Simulation summary

With MGGAC, we obtain for a substitutional B impurity at the C site (site 1 of 4) in AgC₆F₅ (Cmcm) (doped with 8.33% boron) a net spin magnetic moment per cell of 0.998 μ_B and a largest local spin magnetic moment μ_spin of 0.206 μ_B. Calculations on a neutral Ge vacancy defect (site 1 of 3) in SiGe (P-6m2) (36-atom supercell) with SCAN (remark: doubtful: the moment doesn't fit the electron count, so bands are partly filled on this k-mesh) yield a net spin magnetic moment per cell of 1.375 μ_B and a largest local spin magnetic moment μ_spin of 0.123 μ_B. Calculations on a substitutional Sb impurity at the Sn site (site 2 of 2) in Sn₂PtS₃Se₃ (P3m1) (1 of 8 replaced) with optPBE-vdW (remark: doubtful: the moment doesn't fit the electron count, so bands are partly filled on this k-mesh) yield a net spin magnetic moment per cell of 0.556 μ_B and a largest local spin magnetic moment μ_spin of 0.066 μ_B. Calculations on a neutral Li interstitial in GdSF (P4/nmm) (24-atom supercell) with DFT (r2SCAN) (remark: doubtful) yield a net spin magnetic moment per cell of 55.81 μ_B and a largest local spin magnetic moment μ_spin of 6.944 μ_B. With TM, we obtain for Cu₂As₂ClF₉ (P1) (mid pair) (remark: not the ground state; doubtful: the moment doesn't fit the electron count, so bands are partly filled on this k-mesh) a net spin magnetic moment per cell of 2.194 μ_B and a largest local spin magnetic moment μ_spin of 0.708 μ_B. With hybrid DFT (HSE06), we obtain for As substituting for Cd in CdCN2 (R-3m) (1 in 8) (remark: doubtful) a net spin magnetic moment per cell of 0.250 μ_B and a largest local spin magnetic moment μ_spin of 0.073 μ_B. With GAM, we obtain for a substitutional B impurity at the C site (site 1 of 3) in EuH₂C₂O₆ (Amm2) (1 of 8 replaced) a net spin magnetic moment per cell of 25 μ_B and a largest local spin magnetic moment μ_spin of 6.356 μ_B. With DFT (PBEsol), we obtain for a substitutional Hg impurity at the Tl site in ScAgTl₂F₆ (I4/m) (1 of 6 replaced) (remark: doubtful: the moment doesn't fit the electron count, so bands are partly filled on this k-mesh) a net spin magnetic moment per cell of 0.889 μ_B and a largest local spin magnetic moment μ_spin of 0.359 μ_B.